At the MACE-MPA-0 (machine-learned potential) level, CoGe3NiPdPt3Si3 (Pm) (1 + 1 superlattice) shows a volume per atom of 14 Å3/atom.
At the GGA-PBEsol level, B4Co3Ir3Sc2 (P6/mmm) (1 + 1 superlattice) shows a volume per atom of 12 Å3/atom.
According to HSE06 hybrid DFT, BaBiHMg (P4/nmm) has a volume per atom of 26 Å3/atom.
According to SevenNet-0 (machine-learned potential), CGaTi2 (R3m) has a G_Hill of 64.71 GPa, a Young's modulus E in the Hill approximation of 168.9 GPa, a C11 of 250.8 GPa, a C12 of 112.3 GPa, a C13 of 93.71 GPa and a C33 of 209.3 GPa.
According to r2SCAN meta-GGA, CrCu6Hf (P4/mmm) (1 + 1 superlattice) has a magnetic moment of 0.6 μB/atom.
At the r2SCAN+SOC level, Ir3Ru3V2 (R-3m) (2 + 2 superlattice) shows an electronic DOS in a window of about ±0.4 eV centered on the Fermi energy of 0.780 states/eV per atom.
According to r2SCAN meta-GGA, Rh2W (Cmcm) has an electronic DOS in a window of about ±0.4 eV centered on the Fermi energy of 0.690 states/eV per atom.
At the r2SCAN+SOC level, Ta6WIr5 (Cmmm) shows an electronic DOS in a window of about ±0.4 eV centered on the Fermi energy of 0.852 states/eV per atom.